{"formula": "La2HFCl4", "sg": "C2/m, #12", "xc": "HSE06+D3", "energy of mixing from LaHCl2 and LaFCl2 in the P63/mmc structure [meV/atom]": 2.332}